When W-substituted cubic SrTiO₃ (Pm-3m) ([W] = 6.2×10²⁰ cm⁻³, 3.7% of Ti sites) (periodic neutral impurities, r2SCAN lattice of the undoped host, spin-orbit coupling neglected) is calculated with DFT (r2SCAN) (remark: the same calculation in HSE06 missed its lab check), the calculated change in the band gap (undoped host with as many electrons in jellium) is 0.104 eV, the optical effective mass (undoped host with as many electrons in jellium) is 0.747 m_e and the unscreened plasma energy (undoped host with as many electrons in jellium) is 1.51 eV. When a free-standing (100) nanosheet of β-Ga₂O₃ (C2/m) containing 6 layers of cations (indexed on a 12.2 × 3.0 × 5.8 Å cell, 2×1 cell, bare, doped with 1 Si for Ga and 1 N for O per 35 Å² cell, dopants in the second cation layer) is calculated with r²SCAN on r²SCAN+rVV10 geometries (remark: not checked against measurements), the solution energy (taking up α-cristobalite and NH3 and giving off β-Ga2O3 and H2O) is 2.066 eV per Si and the change on doping in the vacuum-level step (face near the dopants minus far face) is -0.68 eV. We ran DFT (r2SCAN) on an O atom (bonded to 2 In and 2 Ga; 2.95 Å from the defect) at interstitial H (charge +1; as a hydroxyl; nearest metals Ga at 2.4 Å, Ga at 2.6 Å, Ga at 2.7 Å, In at 2.8 Å and In at 2.9 Å) in amorphous In-Ga oxide (In:Ga = 1:5) (remark: such values missed their lab check; a learned potential made the glass; the sign means little, as η is near 1) and found that its quadrupole coupling C_Q of ¹⁷O is -1.93 MHz and its field-gradient asymmetry η is 0.97. We ran DFT (r2SCAN) on an O atom (bonded to 4 Zn; 3.22 Å from the defect) at an O vacancy holding one H (charge +1; as H on metal; the missing O was bonded to 4 Zn; nearest metals Zn at 1.9 Å, Zn at 2.0 Å, Zn at 2.1 Å, Zn at 2.1 Å and Zn at 3.5 Å) in a-InZnO (In:Zn = 1:5) (remark: such values missed their lab check; a learned potential made the glass) and found that its quadrupole coupling C_Q of ¹⁷O is 1.36 MHz and its field-gradient asymmetry η is 0.84. We ran TASK on interstitial H near the interface of Si4O5N2 on Si(001) (1.3 Å into the Si from interface 1, bonded to 1 N at charge +1, bonded to 1 Si at charge -1) (remark: one site in one model; its depth differs with its charge; the same calculation in HSE06 missed its lab check) and found that its transition level above valence band of Si (+1/-1) is 0.68 eV. When the surface step MoCl₄* + H* ⟶ MoCl₃* + HCl* on Mo₅Si₃(110) terminated by Si is calculated with harmonic transition-state theory on optB88-vdW//rev-vdW-DF2 (remark: the same calculation in rev-vdW-DF2 missed its lab check on barriers; a bond is so stretched that an adsorbate may be little more than its pieces; the barrier may be far too high, as the path may not begin at the reactant's lowest pose; the path may not begin at the reactant's pose; only an estimate, as no saddle converged; further bonds break past the saddle), the log10 of the forward rate constant in s⁻¹ (200 °C, per site at unit coverages) is -7.5, the log10 of the forward rate constant in s⁻¹ (300 °C, per site at unit coverages) is -3.8 and the log10 of the forward rate constant in s⁻¹ (400 °C, per site at unit coverages) is -1.1. We ran r²SCAN+rVV10//rev-vdW-DF2 on MoBr₄ adsorbed on Si-terminated Mo₃Si(110) precovered with 7.4 Cl per nm² (in-plane cell area 1.35 nm²) (remark: the same calculation in rev-vdW-DF2 missed its lab check on clean surfaces; the layer rearranges into a higher form than its reference, and a lower one may exist; it may split as it lands; it binds differently on the clean surface) and found that its change in adsorption energy from the clean surface (positive if weaker) is 2.45 eV. When the gas-phase addition WO2Cl2 + GeH4 → W(GeH3O)(OH)Cl2 is calculated with ωB97M-V//ωB97X-D3(BJ), the Eckart tunneling factor at the highest transition state (100 °C, singlet path) is 1.3, the Eckart tunneling factor at the highest transition state (200 °C, singlet path) is 1.2, the Eckart tunneling factor at the highest transition state (300 °C, singlet path) is 1.1 and the Eckart tunneling factor at the highest transition state (400 °C, singlet path) is 1.1. We ran rev-vdW-DF2//r²SCAN+rVV10 on the removal of one surface atom as SiO(g) on restructured C54 TiSi₂(001) with 0.6 O nm⁻² adsorbed on the initially bare surface (surface area of 1.57 nm² per cell) (remark: not checked against measurements; a rebuilt layer, which a real surface needn't reach; an upper bound) and found that its removal energy (at the easiest site found, with any ligands taken from the surface) is 3.85 eV. We ran HISS on V_Si near the interface of SiO₂ on the 4H polytype of SiC, (112̄0) face (in 4H-SiC, 2.3 Å from interface 1, site coordinated by 4 C) (remark: one site in one model; shallow levels aren't counted; the defect moves or rebonds away from this site; its rebonding leaves an atom further out short of a bond; a broken-symmetry spin state) and found that its stable charge with the Fermi level at the VBM of 4H-SiC is 2 e and its stable charge with the Fermi level at the CBM of 4H-SiC is -3 e. When tungsten replacing aluminum (WAl) in wurtzite aluminum nitride (space group P6₃mc) (net charge +3 e) is calculated with PBEsol (partly with r²SCAN force constants) + T-matrix (remark: not checked against measurements; the defect's scattering is probably a little low; a charged defect's resonance can depend on the cell's size), the lowest resonant phonon-scattering frequency (sharp or broad, from the scattering phase shifts) is 3.2 THz. We ran RPBE on rescaled PBEsol geometries on the [112̄]-oriented open step on the titanium-terminated (111) face of titanium nitride (space group Fm3̄m) (monolayer-high unreconstructed step from the (375) vicinal surface, terrace width 7.4 Å, second most stable edge termination in PBEsol for μ midway between the elemental limits, lowest-coordinated edge atom Ti (CN 2), stoichiometric) (remark: the same calculation in r2SCAN+rVV10 missed its lab check; the unreconstructed terrace may be unstable against steps) and found that its step formation energy per period is 464 meV and its step formation energy per length is 88.5 meV/Å.